Calculated properties

DFT-PBE run on W3Mo2Si10 [Fmmm], +3% uniaxial strain along [100] finished: electronic DOS in a window of about ±0.4 eV centered on the Fermi energy = 0.124 states/eV per atom
DFT-PBE run on sodium lithium niobium selenide (NaLiNb2Se6) [R32], at 1.5 GPa finished: volume change = -2.453 %
DFT (LDA) run on barium mercury tin oxide (BaHg2SnO5) [P3m1] (remark: doubtful) finished: electronic DOS in a window of about ±0.2 eV centered on the Fermi energy = 0.114 states/eV per atom
DFT-PBE run on L12 TiCo3 [Pm-3m] finished: net spin moment = 0.7 Bohr magnetons per atom